Simulation summary

Compound	System	Theory	Remark	Result
clean Cu(100) surface	reaction aniline → NHPh* + H* (by N-H scission), A = 1.01 nm², P = 10 Pa	transition-state theory on rev-vdW-DF2//r²SCAN+rVV10	this method missed its lab check on sticking probabilities	Arrhenius activation energy of the reaction from the adsorbed state (250 °C) 0.98 eV; log10 of the rate constant of the reaction from the adsorbed state in s⁻¹ (250 °C) 3.4; log10 of the reverse rate constant in s⁻¹ (250 °C) 4.9; log10 of the reaction probability per collision (250 °C) -5.8
α-cristobalite SiO2(101) with 4.9 Si-H per nm²	reaction Si-H* + HfCl4 → Si-Cl* + HfHCl3, 1.63 nm² cell, gas at 10 Pa	transition-state theory on rev-vdW-DF2//r²SCAN+rVV10	this method missed its lab check on sticking probabilities	Arrhenius activation energy of the reaction from the adsorbed state (250 °C) 1.10 eV; log10 of the rate constant of the reaction from the adsorbed state in s⁻¹ (250 °C) 1.1; log10 of the reverse rate constant in s⁻¹ (250 °C) 11.0; log10 of the reaction probability per collision (250 °C) -13.0
amorphous Al2O3 with 7.2 OH per nm²	reaction O-H* + AlMe3 → O-AlMe2* + CH4 (AlMe3 = trimethylaluminium) at a full inhibitor layer of aniline (bound by aniline + OH* → C6H6N* + H2O; 4.5 per nm²), 1.11 nm² cell, gas at 10 Pa	transition-state theory on HSE06-D3(BJ)//r²SCAN+rVV10	not checked against measurements; one patch of a glass that a learned potential made; the slab has a lower form; with estimated vibrations	Arrhenius activation energy of the reaction from the adsorbed state (250 °C) 1.12 eV; log10 of the rate constant of the reaction from the adsorbed state in s⁻¹ (250 °C) 2.3; log10 of the reverse rate constant in s⁻¹ (250 °C) -1.9; log10 of the reaction probability per collision (250 °C) -14.2
OH/H-terminated Si(100)-(2×1) (one of each per dimer, all OH on the same side of the dimer row)	reaction O-H* + MoO2Cl2 → O-MoO2Cl* + HCl at a full inhibitor layer of (dimethylamino)trimethylsilane (bound by SiMe3(NMe2) + H* → SiC3H9* + C2H7N; 3.4 per nm²), less one molecule per cell,, A = 1.18 nm², P = 10 Pa	transition-state theory on HSE06-D3(BJ)//r²SCAN+rVV10	not checked against measurements; an unconfirmed saddle; with estimated vibrations	Arrhenius activation energy of the reaction from the adsorbed state (400 °C) 0.90 eV; log10 of the rate constant of the reaction from the adsorbed state in s⁻¹ (400 °C) 6.5; log10 of the reaction probability per collision (400 °C) -4.8
amorphous Ta2O5 with 4.7 OH per nm², carrying the product of O-H* + Ru(dmbd)(CO)3 → O-Ru(CO)3(dmbd·H)*	reaction Ru(CO)3(dmbd·H)* + H2 → RuH(CO)3* + dmbd·H2, A = 1.27 nm², P = 10 Pa	transition-state theory on HSE06-D3(BJ)//r²SCAN+rVV10	not checked against measurements; a higher saddle may lie on the way; one patch of a glass that a learned potential made; the precursor's own reaction is doubtful; the slab has a lower form	Arrhenius activation energy of the reaction from the adsorbed state (250 °C) 0.59 eV; log10 of the rate constant of the reaction from the adsorbed state in s⁻¹ (250 °C) 5.0; log10 of the reverse rate constant in s⁻¹ (250 °C) 5.7; log10 of the reaction probability per collision (250 °C) -7.2
hydroxylated monoclinic ZrO2(-111) facet bearing 4.5 bridging OH groups per square nanometer	reaction C6H11O* + H2O → C6H12O + OH* at a full inhibitor layer of 3-hexyne (bound by hexyne + H* → C6H11*; 3.0 per nm²), A = 1.33 nm², P = 10 Pa	transition-state theory on HSE06-D3(BJ)//r²SCAN+rVV10	r2SCAN+rVV10 missed its lab check on layers' densities and losses; the top comes before the co-reactant splits	Arrhenius activation energy of the reaction from the adsorbed state (250 °C) 1.60 eV; log10 of the rate constant of the reaction from the adsorbed state in s⁻¹ (250 °C) -2.5; log10 of the reverse rate constant in s⁻¹ (250 °C) 5.3; log10 of the reaction probability per collision (250 °C) -8.9
OH-terminated amorphous HfO2 (6.7 OH nm⁻²)	reaction [C5H9O2]* + Hf(NMe2)4 → NMe2* + [C5H9O2]Hf(NMe2)3* (Hf(NMe2)4 = tetrakis(dimethylamido)hafnium) at a full inhibitor layer of pivalic acid (bound by tBuCOOH + OH* → C5H9O2* + H2O; 3.3 per nm²), A = 1.19 nm², P = 10 Pa	transition-state theory on optB88-vdW//r²SCAN+rVV10	not checked against measurements; a higher saddle may lie on the way; an unconfirmed saddle; one patch of a glass that a learned potential made; with estimated vibrations	Arrhenius activation energy of the reaction from the adsorbed state (250 °C) 2.07 eV; log10 of the rate constant of the reaction from the adsorbed state in s⁻¹ (250 °C) -12.5; log10 of the forward rate per site in s⁻¹, ignoring the reverse reaction (250 °C) -20.2
bare TiN(100) surface	reaction [C2H6N]* + Ru(dmbd)(CO)3 → [C2H6N]Ru(dmbd)(CO)2* + CO (Ru(dmbd)(CO)3 = tricarbonyl(2,3-dimethylbutadiene)ruthenium) at a full inhibitor layer of bis(dimethylamino)dimethylsilane (bound by SiMe2(NMe2)2 → SiC4H12N* + C2H6N*; 1.1 per nm²), less one molecule per cell,, A = 1.78 nm², P = 10 Pa	transition-state theory on rev-vdW-DF2//r²SCAN+rVV10	not checked against measurements; a lower path may exist; from a constrained structure, not a true saddle; with estimated vibrations	Arrhenius activation energy of the reaction from the adsorbed state (250 °C) 2.91 eV; log10 of the rate constant of the reaction from the adsorbed state in s⁻¹ (250 °C) -14.9; log10 of the reverse rate constant in s⁻¹ (250 °C) 4.8; log10 of the reaction probability per collision (250 °C) -23.8